First-principles data

- InGaF6 (indium gallium fluoride) (#148): HSE formation enthalpy -2.7 eV per atom